compound; symmetry; functional; result
technetium carbide (Tc2C); P6_3/mmc; r2SCAN meta-GGA; "Tc 4d projected DOS at the Fermi level (states/eV per Tc atom) 0.43; C 2p projected DOS at the Fermi level (states/eV per C atom) 0.096"
NiHf8Te6; Pmmn; r2SCAN meta-GGA; "single-crystal elastic constant C11 118 GPa; single-crystal elastic constant C12 44.8 GPa; single-crystal elastic constant C13 30.5 GPa; single-crystal elastic constant C22 138 GPa; single-crystal elastic constant C23 31.6 GPa; single-crystal elastic constant C33 122 GPa"
Pd8Au2Sn; C2/m; r2SCAN meta-GGA; cell volume per atom 15.7 Å3/atom
rubidium rhodium fluoride (Rb3RhF6); C2/m; r2SCAN meta-GGA; m_e* 5.90 m_0
copper zirconium tungsten sulfide (Cu6ZrWS8); F-43m; HSE06 hybrid DFT; calculated band gap E_g 2.18 eV
intermetallic Pu3Zn22; I4_1/amd; r2SCAN meta-GGA; "Pu 6d projected DOS at the Fermi level (states/eV per Pu atom) 0.62; Pu 5f projected DOS at the Fermi level (states/eV per Pu atom) 1.84; Zn 3d projected DOS at the Fermi level (states/eV per Zn atom) 0.007"
Sc3As2Se; Immm; r2SCAN meta-GGA; bulk modulus B 90 GPa
Rb4CuGe2O7; P-1; r2SCAN+U; "copper electric field gradient (V_zz) -5.79 ×10²¹ V/m²; electric field gradient asymmetry η at the copper nucleus 0.22; size of the Cu NMR quadrupolar coupling C_Q 30.8 MHz; highest Cu NQR frequency 15.5 MHz; germanium electric field gradient (V_zz) -10.5 ×10²¹ V/m²; electric field gradient asymmetry η at the germanium nucleus 0.63"
sodium cadmium iron chloride (Na2CdFeCl6); P1; r2SCAN+U; cell volume per atom 23.3 Å3/atom
BaCaAg4In2; R-3m; r2SCAN meta-GGA; "barium electric field gradient (V_zz) -7.51 ×10²¹ V/m²; electric field gradient asymmetry η at the barium nucleus 0.00; size of the Ba NMR quadrupolar coupling C_Q 42.9 MHz; highest Ba NQR frequency 21.4 MHz; calcium electric field gradient (V_zz) -1.11 ×10²¹ V/m²; electric field gradient asymmetry η at the calcium nucleus 0.00"
sodium praseodymium neodymium selenide (Na3Pr2NdSe6); C2/m; r2SCAN+rVV10; "electron effective mass m_e* along the b direction 0.44 m_0; m_e* along a 0.45 m_0; electron effective mass perpendicular to the ab plane 0.60 m_0"
lanthanum telluride (La4Te7); P-42m; r2SCAN+rVV10; "imaginary part of the interband dielectric function at 3 eV 9.1; imaginary part of the interband dielectric function at 5 eV 11"